Computed values

Calculations on the (111) coherent twin boundary in SiC (No. 216) (rotational twin, ε_zz = +3% (z normal to the twin plane), with the work term at that fixed stress included, one twin every 36 Å) with r²SCAN (remark: not checked against measurements; a shift away from the gap comes only from the repetition; not converged with the faults' spacing) yield a theoretical band gap narrowing of -0.055 eV, a valence band edge relative to the perfect crystal's of 0.013 eV and a conduction band edge relative to the perfect crystal's of 0.068 eV.
Calculations on Hhfac adsorbed on Ru(0001) (Hhfac: hexafluoroacetylacetone (enol)) with optB88-vdW//rev-vdW-DF2 (remark: the same calculation in rev-vdW-DF2 missed its lab check) yield an adsorption energy (negative if bound) of -2.29 eV and a formation energy (against H2O(g), CH4(g), HF(g) and H2(g)) of 7.25 eV.
With r2SCAN+rVV10, we obtain for the etch step (*N)3Si(NH2) + HCl(g) → (*N)2SiCl(NH2) + *NH (HCl breaking the Si-N back bond) on amorphous Si3N4 with 4.3 NH2 and 4.3 NH per nm² (at the Si that starts bonded to N at 1.72, N at 1.75, N at 1.77 and N at 1.77 Å, whose 1.77 Å bond breaks, 1.16 nm² cell) (remark: its edge-sharing tetrahedra may be unusually reactive; one patch of a glass that a learned potential made; one site of one small amorphous model; the surface is metastable, as it has a lower form) a length of the new Si-Cl bond in the product of 2.08 Å and a length of the new N-H bond in the product of 1.02 Å.
Calculations on an O atom (neighbours In at 2.05 Å (which has 5 O), In at 2.08 Å (6 O), In at 2.11 Å (6 O)) in amorphous In-Ga-Zn oxide (In:Ga:Zn = 4:1:1) (defect-free, quenched sample 3, 1 eV broadening, energy scale calibrated to ZnO's measured peak) with r2SCAN with a full core hole (remark: such values missed their lab check; a learned potential made the glass) yield an onset of the O K-edge absorption (where the cross-section reaches 0.25 Mb) of 531.45 eV, a centroid of the O K-edge absorption (over 528 to 548 eV) of 538.19 eV, a peak energy of the O K-edge absorption (1st of 2 peaks) of 533.2 eV and a peak energy of the O K-edge absorption (2nd of 2 peaks) of 537.0 eV.